Formula; Symmetry; Case; Functional; Remark; Result
Sr2AlGeO6; Fm-3m; -; G₀W₀@r²SCAN; -; "band narrowing at EF from r2SCAN to G0W0 11 %; occupied band width W_occ (G0W0 starting from r²SCAN) 7.63 eV; Fermi-level renormalisation factor Z from single-shot GW on r²SCAN 0.48"
(102) YbNiC2 surface; Amm2, orthorhombic; -; GGA-PBEsol; -; E_surf 1.6 J m⁻²
BaTaNbO6; P-1; -; r²SCANh; -; "theoretical direct band gap 5.22 eV; theoretical band gap in the presence of spin-orbit coupling 5.12 eV; volumetric mass density 6.01 g/cc; decomposition energy (negative if stable) 14 meV per atom"
TlAg2RhO4; P-31m, trigonal; -; HSE06; -; theoretical band gap 1.3 eV
BaGa2H; P3m1; -; GGA-PBEsol; -; compression modulus 43 GPa
MoTcAlB2; Cmcm, orthorhombic; spin-orbit: if heavy; r²SCAN; -; "minimum over directions of the phonon-limited resistivity ρ at 300 K (r2SCAN, with SOC correction if any) 18.26 uOhm cm; ratio of worst-direction to best-direction resistivity in r2SCAN, after any SOC correction 3.86; ρph(77 K) from Ziman's resistivity formula 3.26 uOhm cm; phonon-limited TCR at 300 K (r2SCAN, including any SOC correction) 0.421 % per K; Drude relaxation time at 300 K (r2SCAN, with any spin-orbit correction) 15.5 fs; plasma energy ħω_p calculated with r2SCAN, including any SOC shift 3.08 eV"
Na6Cu3Ti2SnO12; C2/m, monoclinic; -; r²SCAN+U; without LO-TO splitting; highest optical phonon frequency at Γ 625 1/cm
BeAl2SiN4; I-4, tetragonal; temperature: 300, grain: 20; Boltzmann equation in r²SCAN; -; "average lattice thermal conductivity at 300 K from the Boltzmann transport equation with r2SCAN 131.21 W/(m K); smallest principal value of the lattice thermal conductivity tensor at 300 K from the Boltzmann transport equation with r²SCAN 123.28 W/(m K); κL,max/κL,min at 300 K (r2SCAN, BTE) 1.10; mean relative spectral width of the phonon modes at 300 K from Boltzmann transport theory at the r²SCAN level 0.20 %; Wigner coherence term as a fraction of the total lattice thermal conductivity at 300 K (r2SCAN, Boltzmann transport) 0.09 %; average lattice thermal conductivity at 300 K for a grain size of 20 nm (r2SCAN) 20.5 W/(m K)"
ScOI (scandium oxyiodide); I4/m, tetragonal; -; r²SCAN+rVV10; -; "shear modulus of elasticity 17 GPa; E-modulus 46 GPa"
Sr8MnGe; R3m, rhombohedral; wavelength: 555, thickness: 10; r²SCAN; -; "minimum principal-axis plasma energy ħω_p,min 0.73 eV; ωp,mid/ωp,max (principal values) 1; photon-energy span of the optically clear window above the lowest-lying plasmon mode 0.00 eV; optical reflectance for 555 nm light 50 %; localised surface plasmon Q factor (−ε1/ε2) for 555 nm light 0.61; CIE 1976 lightness (L*) 76"
Y2Mo2O7; I41/a; -; r²SCAN+U; -; "volumetric mass density 5.86 g/cc; decomposition energy (negative if stable) -24 meV per atom"
Ba6Sn2NBr; P21/c, monoclinic; -; G₀W₀@r²SCAN; -; "G0W0 onset of fast impact ionisation for electrons 2.2 eV; onset energy of fast impact ionization for holes (G0W0) 5.5 eV; G0W0 electron lifetime at 15 eV above the CBM 0.35 fs; theoretical G0W0 band gap used for the impact ionization rates 1.07 eV"